Simulation summary

We ran RPBE//rev-vdW-DF2 on CH3CH2NHCH3* dissociation to CH3CHNHCH3* + H* on Ni-terminated δ-Ni2Si(100) (cell axes ordered b < a < c) and found that its activation barrier from the adsorbed reactant is 1.19 eV and its energy of the transition state relative to the gas-phase reactant is 0.58 eV. We ran r2SCAN on HSE06 geometries on a complex of N substituting for O and N substituting for O in corundum (Al2O3) (charge +1, spin 1/2, about C1 symmetry, nucleus: O with 4 Al at 1.83 to 2.03 Å, 2.87 Å from the atom with the most spin) and found that its quadrupole coupling eQVzz/h of ¹⁷O is 2.18 MHz and its net spin on the atom (in its Voronoi cell) is 0.018 electrons. When a surface O atom (bonded to 2 H and Hf; donating an H bond to O; 0.4 Å above the adsorbate-free surface's top heavy atom) beside reacted BuPO3H2 (split into C4H10O3P (on Hf) and H (on O)) on (-111)-oriented monoclinic HfO2 after surface hydroxylation (2.3 × 10¹⁴ terminal and 2.3 × 10¹⁴ bridging OH groups/cm²) (adsorbate coverage of 0.76 per nm²) is calculated with r2SCAN+rVV10 (remark: other products may be lower), the shortest bond length O-H is 0.97 Å, the longest bond length O-H is 1.00 Å, the bond length O-Hf is 2.29 Å and the hydrogen-bond length from H to its acceptor (donated to O) is 1.68 Å. We ran one-shot HSE06 on r2SCAN+rVV10 orbitals and geometries on an unsupported (100) nanosheet comprising 6 cationic layers of m-Hf0.5Zr0.5O2 (P21/c) (alternating Hf and Zr planes, 1 NH3 adsorbed per 27 Å² cell on each surface) (remark: not checked against measurements) and found that its surface energy (mean of both faces, relative to the crystal and free NH3 at 0 K) is 0.92 J/m², its energy relative to the bulk monoclinic (P21/c) phase and free NH3 at 0 K is 261.1 meV per cation and its energy change from the bare film (per NH3 taken up, negative if favorable) is -1.375 eV. When the gas-phase oxidative addition Ir(MeCp) + CH3CH2I → Ir(C2H5)(MeCp)I is calculated with ωB97X-D3(BJ), the reaction entropy at 298 K and 1 bar is -190.5 J/(mol K) and the zero-point contribution to the reaction enthalpy is 6.2 kJ/mol. We ran HSE06 on r2SCAN geometries on a Zn atom (bonded to 4 O; 2.03 Å from the defect) at an O vacancy (charge +2; the missing O was bonded to 2 In, 1 Ga and 1 Zn; nearest metals In at 1.9 Å, Zn at 2.0 Å, Ga at 2.4 Å, In at 2.6 Å and Zn at 3.2 Å) in amorphous multicomponent oxide with In, Ga and Zn cations in a mole ratio of 1:1:4 (remark: such values missed their lab check; a learned potential made the glass) and found that its quadrupole coupling C_Q of ⁶⁷Zn is 37.2 MHz. We ran r2SCAN+rVV10 on the reaction HfCpCl3 → Hf(C5H5)Cl2* + Cl* (HfCpCl3 = trichloro(cyclopentadienyl)hafnium) at a full inhibitor layer of aniline (bound by aniline → C6H6N* + ½ H2; 1.9 per nm²) on bare Ru(0001) surface (in-plane cell area 1.57 nm²) (remark: an unconfirmed saddle; the inhibitors move aside, over an unknown barrier) and found that its reacting Hf-Cl distance at the transition state is 3.58 Å, its reacting Hf-Ru distance at the transition state is 2.58 Å and its reacting Cl-Ru distance at the transition state is 2.41 Å. When the gas-phase reaction Ti(CH2Ph)(NMe2)3 → Ti(NMe2)3 + CH2Ph is calculated with ωB97M(2)//PBE0-D3(BJ), the bond dissociation enthalpy at 298 K is 254.5 kJ/mol. We ran PBE0-D4//rev-vdW-DF2 on solid Zn(C9H16NO2)2 (C9H16NO2 has SMILES COCCCN=C(C)C=C(C)[O-]) (molecular crystal, space group P2/c, Z = 2 in the primitive cell) (remark: the same calculation in rev-vdW-DF2 missed its lab check on differences between like compounds) and found that its static sublimation energy (no vibrations) is 141.4 kJ/mol, its sublimation enthalpy at 298 K is 137.1 kJ/mol and its D4 dispersion part of the static sublimation energy is 160.3 kJ/mol. We ran r2SCAN+rVV10 on a free-standing wurtzite (P6_3mc) GaN(11-20) slab with 11 cation layers (adsorbate-free) (remark: not checked against measurements; the k-mesh can miss a band edge) and found that its ionisation energy (mean of both faces) is 6.10 eV, its electron affinity (mean of both faces) is 3.92 eV and its theoretical band gap (counting any surface states) is 2.18 eV. We ran LC-ωPBE-D3(BJ)/SMD//B3LYP-D4 on the aqueous cleavage of the Si-Si bond of Si(BH3⁻)(SiH3)(OH)-SiH3 (a cluster model of silicon with boron) by HF (3 further explicit waters, etchant at 1 mol/L, direct path with no adduct) (remark: this method missed its lab check) and found that its Gibbs energy barrier at 25 °C (largest rise from the reactants or any minimum reached first) is 117.0 kJ/mol and its log10 of the Eyring rate per bond in s⁻¹ (25 °C, 1 mol/L of etchant) is -7.7. When dissociative ionization of gaseous MgH(OH) to MgH⁺ + OH + 2e⁻ by electron impact is calculated with r2SCAN-D4//ωB97X-D3(BJ) (remark: not checked against measurements), the thermochemical threshold energy at 0 K is 11.64 eV.